Q: What does DFT (PBEsol) give for Zn3Cd2STe4 [R3m] (under +2.25% shear between [1-100] and [11-20])?
A: The E_strained − E_unstrained is 0.856 meV per atom and the shear stress is 0.423 GPa.

Q: What does r2SCAN meta-GGA give for In4Al3Sb7 [R3m] (+3% biaxial strain in the (0001) plane, other dimensions held)?
A: The E_strained − E_unstrained is 20.12 meV per atom and the mean in-plane stress (negative in compression) is 3.068 GPa.

Q: What does r2SCAN+D3(BJ) give for TiHf3Se5Te3 [P3m1] (+0.8% uniaxial deformation along [1-100])?
A: The E_strained − E_unstrained is 0.521 meV per atom and the tension-positive uniaxial stress is 0.797 GPa.

Task: estimate the r2SCAN+rVV10 result for C4H16Cl6N2Pt [Immm] (-2.4% uniaxial strain along [100]).
Answer: E_strained − E_unstrained 0.541 meV per atom and tension-positive uniaxial stress -0.580 GPa

Q: What does DFT (PBEsol) give for hafnon (HfSiO4) (-0.5% equibiaxial strain in (001))?
A: The E_strained − E_unstrained is 0.779 meV per atom and the mean in-plane stress (negative in compression) is -2.097 GPa.

Q: What does r2SCAN meta-GGA give for Al3Sc2BN6 [R3] (+1% equibiaxial strain in (0001))?
A: The E_strained − E_unstrained is 1.867 meV per atom and the mean in-plane stress (negative in compression) is 3.014 GPa.

Task: estimate the PET-OMAD-S (machine-learned potential) result for the cobalt carbide Co2C [Pnnm] (-0.75% uniaxial deformation along [100]).
Answer: E_strained − E_unstrained 0.296 meV per atom and tension-positive uniaxial stress -1.401 GPa

Task: estimate the DFT (PBEsol) result for the indium gallium tungsten oxide InGaWO6 [P-31c] (-1.5% axial strain along [0001] at fixed cross-section).
Answer: E_strained − E_unstrained 1.973 meV per atom and tension-positive uniaxial stress -3.194 GPa

Q: What does DFT (PBEsol) give for Mg3BN3 [P4/mmm] (+1.5% biaxial strain in the (100) plane, other dimensions held)?
A: The E_strained − E_unstrained is 4.574 meV per atom and the mean in-plane stress (negative in compression) is 4.641 GPa.

Q: What does MACE-MPA-0 (machine-learned potential) give for MoFe2Pt3 intermetallic [P4/mmm] (-2.4% biaxial (001) strain at constant perpendicular cell length)?
A: The E_strained − E_unstrained is 30.96 meV per atom and the mean in-plane stress (negative in compression) is -15.16 GPa.

Q: What does DFT (PBEsol) give for Ti3Fe4Ga intermetallic [P4/mmm] (+3% equibiaxial strain in (001))?
A: The E_strained − E_unstrained is 26.99 meV per atom and the mean in-plane stress (negative in compression) is 11.62 GPa.

Q: What does r2SCAN meta-GGA give for In3Ga3PAs5 [R3] (-1% uniaxial strain along [0001])?
A: The E_strained − E_unstrained is 1.200 meV per atom and the tension-positive uniaxial stress is -1.402 GPa.